compound	system	method	remark	result
the reaction CH3CHCHC* → CH2CHCHC* + H* on Si-terminated HfSi(210) (axes b < c < a)	-	r2SCAN+rVV10//rev-vdW-DF2	the same calculation in rev-vdW-DF2 missed its lab check	activation barrier relative to the adsorbed reactant 0.93 eV
AlH(CH3)2* dissociation to Al(CH3)2* and H* on the Al/Ni-terminated NiAl(110) surface with 22.4 preadsorbed Ni atoms per nm²	0.94 nm² surface supercell	harmonic transition-state theory on rev-vdW-DF2	this method missed its lab check on clean surfaces' barriers	common logarithm of the reaction probability per molecule striking the surface from the gas at 300 °C 0.0
α-cristobalite SiO2(101) with 4.9 single silanols per nm²	O atom (in a molecule with no bond to the surface; bonded to C and Si; accepting an H bond from O; one of 3 alike) of intact adsorbed Si(nPr)(OMe)3, coverage 0.61 per nm²	r2SCAN ΔSCF on r2SCAN+rVV10 geometries	its lab check passed, but had no case like this	O 1s BE (vs. E_vac of the adsorbate-free surface, one-point calibration to experiment) 538.55 eV; O 1s binding energy shift relative to the substrate peak 0.58 eV; O 1s initial-state shift vs. the substrate line 0.68 eV; final-state relaxation term in BE(O 1s) − BE(substrate O 1s) -0.10 eV
A-lanthanum oxide	Cu at the La position (Cu_{La})	HSE06	the carriers may be the host's own; a charge may not be stable; a further charge may be stable; this method missed its lab check	highest stable charge q 4 e